Computed values

clean platinum (111) surface, reaction Hf(OiPr)4 → C12H27HfO4* + H* (by C-H scission; Hf(OiPr)4 = tetraisopropoxohafnium), 1.67 nm² surface unit cell
functional: r2SCAN+rVV10
remark: its electronic state is in doubt
C–H separation at the saddle point for the bond that breaks: 1.41 Å
TS imaginary frequency (lower bound): 247 1/cm
zero-point correction to the activation energy measured from the separated reactants: -0.21 eV

bare TiN(100), reaction SiMe2(nOct)(NMe2) → C12H28NSi* + H* (by C-H scission, on the surface's metal atoms; SiMe2(nOct)(NMe2) = (dimethylamino)dimethyl(octyl)silane), 1.78 nm² cell
functional: r2SCAN+rVV10
remark: crowded by its periodic images
C–H separation at the saddle point for the bond that breaks: 1.72 Å
TS imaginary frequency (lower bound): 956 1/cm

bare cubic TaN(100), distorted, reaction Mo(cht)(CO)3 → C10H7MoO3* + H* (by C-H scission, on the surface's metal atoms; Mo(cht)(CO)3 = tricarbonyl(cycloheptatriene)molybdenum), 1.54 nm² cell
functional: r2SCAN+rVV10
remark: a structure isn't fully relaxed; the ideal slab's distortion is peculiar to this cell
C–H separation at the saddle point for the bond that breaks: 1.62 Å
TS imaginary frequency (lower bound): 806 1/cm
zero-point correction to the activation energy measured from the separated reactants: -0.19 eV

clean molybdenum (110) surface, reaction C2H5* → C2H4 + H* at a full inhibitor layer of iodoethane (bound by EtI → C2H5* + I*; 2.6 per nm²), 1.54 nm² surface unit cell
functional: r2SCAN+rVV10
C–H separation at the saddle point for the bond that breaks: 1.59 Å
smallest of the 4 scissile carbon–molybdenum bond distances at the transition state: 2.27 Å
longest carbon–molybdenum distance in the transition state among the 4 such bonds broken in the reaction: 2.73 Å
TS imaginary frequency (lower bound): 929 1/cm
zero-point energy change from the reactant state to the transition state: -0.13 eV

H/Ru(0001) (θ = 1 ML, fcc hollows), reaction Hf(NEtMe)4 → C12H31HfN4* + H* (by C-H scission; Hf(NEtMe)4 = tetrakis(ethylmethylamido)hafnium), 1.01 nm² surface unit cell
functional: r2SCAN+rVV10
remark: crowded by its periodic images
C–H separation at the saddle point for the bond that breaks: 2.65 Å
TS imaginary frequency (lower bound): 493 1/cm
zero-point correction to the activation energy measured from the separated reactants: -0.12 eV